{"formula": "monoclinic InAl4As2Sb3", "sg": "Cm", "xc": "r²SCAN+rVV10", "electron effective mass [m₀]": 0.27}
{"formula": "rhombohedral Cs4BeSb2", "sg": "R-3m", "xc": "r²SCAN", "electron effective mass [m₀]": 0.33}